Computed values

- SrFeNiP$_{2}$ in I$\bar{4}$m2: DFT-r2SCAN (remark: metallic, and in good metals electrons carry most of the heat) bulk over shear modulus 1.72, longitudinal sound speed 5.22 km/s, transverse sound speed 2.99 km/s, mean sound speed 3.32 km/s, Debye temperature 383 K, minimum lattice thermal conductivity 0.94 W/(m K)
- MgRuAs in Pnma: DFT-r2SCAN (remark: metallic, and in good metals electrons carry most of the heat) bulk over shear modulus 2.56, longitudinal sound speed 5.51 km/s, transverse sound speed 2.80 km/s, mean sound speed 3.13 km/s, Debye temperature 369 K, minimum lattice thermal conductivity 0.97 W/(m K)
- β-Ni2As2O7 in C2/m: r2SCAN+U bulk over shear modulus 2.43, longitudinal sound speed 6.48 km/s, transverse sound speed 3.34 km/s, mean sound speed 3.74 km/s, Debye temperature 492 K, minimum lattice thermal conductivity 1.4 W/(m K)
- CsHIF$_{7}$ in P$\bar{1}$: DFT-r2SCAN bulk over shear modulus 2.44, longitudinal sound speed 2.32 km/s, transverse sound speed 1.19 km/s, mean sound speed 1.34 km/s, Debye temperature 156 K, minimum lattice thermal conductivity 0.40 W/(m K)
- Nb2Cr2C3 in C2/m: DFT-r2SCAN (remark: metallic, and in good metals electrons carry most of the heat) bulk over shear modulus 1.50, longitudinal sound speed 7.88 km/s, transverse sound speed 4.68 km/s, mean sound speed 5.18 km/s, Debye temperature 691 K, minimum lattice thermal conductivity 1.9 W/(m K)
- HfAu$_{4}$In in C2/m: DFT-r2SCAN (remark: metallic, and in good metals electrons carry most of the heat) bulk over shear modulus 3.26, longitudinal sound speed 3.42 km/s, transverse sound speed 1.60 km/s, mean sound speed 1.80 km/s, Debye temperature 201 K, minimum lattice thermal conductivity 0.52 W/(m K)
- La$_{2}$Mg$_{4}$RhPd in Amm2: DFT-r2SCAN (remark: metallic, and in good metals electrons carry most of the heat) bulk over shear modulus 2.36, longitudinal sound speed 4.07 km/s, transverse sound speed 2.12 km/s, mean sound speed 2.37 km/s, Debye temperature 246 K, minimum lattice thermal conductivity 0.56 W/(m K)
- Mg3In2F8 in C2/m: r2SCAN+rVV10 bulk over shear modulus 2.72, longitudinal sound speed 3.07 km/s, transverse sound speed 1.53 km/s, mean sound speed 1.71 km/s, Debye temperature 202 K, minimum lattice thermal conductivity 0.53 W/(m K)
- NbRhIrZn in I$\bar{4}$m2: DFT-r2SCAN (remark: metallic, and in good metals electrons carry most of the heat) bulk over shear modulus 2.64, longitudinal sound speed 5.35 km/s, transverse sound speed 2.69 km/s, mean sound speed 3.01 km/s, Debye temperature 366 K, minimum lattice thermal conductivity 0.99 W/(m K)
- Ba$_{4}$Ni$_{3}$C$_{5}$ in C2/m: DFT-r2SCAN (remark: metallic, and in good metals electrons carry most of the heat) bulk over shear modulus 3.31, longitudinal sound speed 3.91 km/s, transverse sound speed 1.82 km/s, mean sound speed 2.04 km/s, Debye temperature 224 K, minimum lattice thermal conductivity 0.57 W/(m K)
- Mg$_{2}$Pd$_{2}$Si in C2/c: DFT-r2SCAN (remark: metallic, and in good metals electrons carry most of the heat) bulk over shear modulus 3.08, longitudinal sound speed 4.72 km/s, transverse sound speed 2.25 km/s, mean sound speed 2.53 km/s, Debye temperature 294 K, minimum lattice thermal conductivity 0.78 W/(m K)
- Sc$_{2}$ZrFe in Cmcm: DFT-r2SCAN (remark: metallic, and in good metals electrons carry most of the heat) bulk over shear modulus 2.18, longitudinal sound speed 5.01 km/s, transverse sound speed 2.67 km/s, mean sound speed 2.99 km/s, Debye temperature 325 K, minimum lattice thermal conductivity 0.77 W/(m K)